Simulation summary

crystal & case & functional & remark & principal ²⁹Si hyperfine value (smallest in size) [MHz] & principal ²⁹Si hyperfine value (middle in size) [MHz] & principal ²⁹Si hyperfine value (largest in size) [MHz] \\
\hline
silicon & Ge_Si–V_Si, charge -1, spin 3/2, about C3v symmetry, nucleus: Si with 3 Si at 2.36 to 2.37 Å, with the most spin, mean of 3 alike & HSE06 & the ground state is unsure; the isotropic part lacks core polarization & -139 & -139 & -184 \\